Computed values

[DFT-r2SCAN] NaHS in P21/m: formation energy = -0.83 eV per atom [experiment: NaHS (R-3m): formation enthalpy = -236.4 kJ/mol (298 K)]
[DFT-PBEsol] GaIn2AsSb2 in P3m1: formation energy = -0.11 eV per atom
[revPBE] InCu2ScO4 in P-3m1 (remark: doubtful: it includes the strain energy of another functional's geometry): formation energy = -1.60 eV per atom
[SCAN] NiPtSi2 in Pm (remark: doubtful: it includes the strain energy of another functional's geometry): formation energy = -0.67 eV per atom
[PET-OMat-S+D3(BJ) (machine-learned potential)] Sc3InN4 in P21/m: formation energy = -1.55 eV per atom
[PW91] Pb2ZrTiO6 in Pmm2: formation energy = -2.48 eV per atom
[DFT-PBEsol] MnCrAs2 in Pmc21: formation energy = -0.26 eV per atom
[SevenNet-0 (machine-learned potential)] TiZrSrBaO6 in Pmm2: formation energy = -3.19 eV per atom